Simulation summary

BPSG (Si28B6P4O75 model, Si:B:P = 14:3:2), reaction Si-O + H2 → Si-H + H-O of one molecule with one Si-O bond, reactant geometry with the molecule by one typical bond, r(Si–O) = 1.62 Å, θ(Si–O–Si) = 136°, CN(attacked Si) = 4 O, CN(leaving O) = 2 Si | r2SCAN+rVV10 (remark: the glass is a bond-switching model) | Bader charge of the attacked Si: 3.26 e | Bader charge of the leaving O: -1.64 e | Bader charge of the molecule's attacking H: 0.06 e | Bader charge of the transferred H: -0.05 e
amorphous Si36N22C28H54 (SiCN:H, [H] = 39 at.%), reaction Si-N + CH3OH → Si-OCH3 + H-N of one molecule with one Si-N bond, at one 1.75 Å bond picked for a low transition state, with the attacked Si bonded to 1 H and 3 N, and the leaving N to 3 Si at angles of 113° and 122° to the bond, before the molecule comes | r2SCAN+rVV10 (remark: the glass is a bond-switching model) | Bader charge of the attacked Si: 2.98 e | Bader charge of the leaving N: -2.31 e
OSG (SiCOH) with one methyl group per Si atom (modeled as Si22C22O33H66), reaction Si-O + HBr → Si-Br + H-O of one molecule with one Si-O bond, product, one typical site with d(Si–O) = 1.63 Å and ∠Si–O–Si = 133° before reaction, attacked Si bound to 3 O + 1 C, leaving O to 2 Si | r2SCAN+rVV10 (remark: the glass is a bond-switching model) | Bader charge of the attacked Si: 3.02 e | Bader charge of the leaving O: -1.47 e | Bader charge of the molecule's Br: -0.70 e | Bader charge of the transferred H: 0.65 e
amorphous Si2N2O, reaction Si-O + HCl → Si-Cl + H-O of one molecule with one Si-O bond, at one 1.63 Å bond picked as typical, with the attacked Si bonded to 2 O and 2 N, and the leaving O to 2 Si at an angle of 135° to the bond, in the product | r2SCAN+rVV10 (remark: a learned potential made the glass; the molecule splits at another bond first) | Bader charge of the attacked Si: 3.10 e | Bader charge of the leaving O: -1.49 e | Bader charge of the molecule's Cl: -0.78 e | Bader charge of the transferred H: 0.65 e
hydrogenated amorphous silicon, with 10% H (modelled as H12Si108), reaction Si-Si + H2 → Si-H + H-Si of one molecule with one Si-Si bond, at one 2.33 Å bond picked as typical, with the attacked Si bonded to 4 Si, and the leaving Si to 4 Si at angles of 89°, 111° and 134° to the bond, with the molecule beside it, before it reacts | r2SCAN+rVV10 (remark: a learned potential made the glass) | Bader charge of the attacked Si: 0.02 e | Bader charge of the leaving Si: 0.09 e | Bader charge of the molecule's attacking H: 0.01 e | Bader charge of the transferred H: -0.02 e
Si52N56H16 supercell representing Si-rich amorphous SiN:H with 13 at% H, reaction Si-N + H2 → Si-H + H-N of one molecule with one Si-N bond, at one 1.79 Å bond picked for a low transition state, with the attacked Si bonded to 2 N and 2 Si, and the leaving N to 3 Si at angles of 112° and 115° to the bond, before the molecule comes | r2SCAN+rVV10 (remark: the glass is a bond-switching model) | Bader charge of the attacked Si: 1.44 e | Bader charge of the leaving N: -2.29 e
amorphous SiOCN with 11 at.% H (Si40O40N18C10H14 model), reaction Si-C + H2O → Si-OH + H-C of one molecule with one Si-C bond, at one 1.88 Å bond picked as typical, with the attacked Si bonded to 2 O, 1 N and 1 C, and the leaving C to 2 H and 2 Si at angles of 106°, 106° and 129° to the bond, with the molecule beside it, before it reacts | r2SCAN+rVV10 (remark: the glass is a bond-switching model) | Bader charge of the attacked Si: 3.11 e | Bader charge of the leaving C: -1.48 e | Bader charge of the molecule's O: -1.26 e | Bader charge of the transferred H: 0.64 e
organosilicate glass (SiCOH) with one methyl group to three Si (modelled as Si30C10O55H30), reaction Si-CH3 + H2O → Si-OH + CH4 of one molecule with one Si-CH3 bond, at one 1.83 Å bond picked as typical, with the attacked Si bonded to O at 1.61, O at 1.63, O at 1.65 and C at 1.83 Å, and the leaving C to 3 H and 1 Si at angles of 110°, 111° and 112° to the bond, before the molecule comes | r2SCAN+rVV10 (remark: the glass is a bond-switching model) | Bader charge of the attacked Si: 3.14 e | Bader charge of the leaving C: -0.79 e